Simulation summary

[r2SCAN+rVV10] nickel monoboride (C2/m): N(E) within ~0.4 eV of EF = 0.287 states/eV per atom
[GFN1-xTB (tight binding)] Pt3SnZrSe10 (P3m1), at 1.5 GPa (remark: doubtful: it relaxed to a cell whose proportions differ from the given one's by over 8%): N(E) within ~0.4 eV of EF = 0.541 states/eV per atom